- lithium gallium aluminum oxide (Li2GaAlO4) (C2221, #20): DFT-PBE volume 11.2 Å³ per atom